Simulation summary

We ran r2SCAN+rVV10 on the TiBaCs<sub>2</sub>Se<sub>5</sub>(001) surface (P2<sub>1</sub>) and found that its ionization potential (IP) is 3.08 eV.